Be₅SSe₄ (space group R3m); r2SCAN+D3(BJ)-ATM+SOC; formation energy per atom -0.99 eV/atom
S₃SeSnTa (space group P3m1); r2SCAN-L (remark: doubtful: it includes the strain energy of another functional's geometry); formation energy per atom -0.74 eV/atom
Rb₂TlInBr₄ (rubidium thallium indium bromide) (space group P2/m); GGA-PBEsol; formation energy per atom -1.31 eV/atom
BCs₃OS₂ (space group Pm); LDA; formation energy per atom -1.43 eV/atom
InGaSe₂ (indium gallium selenide) (space group Cc); SevenNet-l3i5 (machine-learned potential); formation energy per atom -0.47 eV/atom
intermetallic Li₂AgSn (space group Fm3̄m); GGA-PBEsol; formation energy per atom -0.32 eV/atom
intermetallic ZrRuAg₂ (space group P4/mmm); vdW-DF-cx; formation energy per atom -0.12 eV/atom
Ag₂CdGeS₂Te₂ (space group C2); SOGGA; formation energy per atom -0.18 eV/atom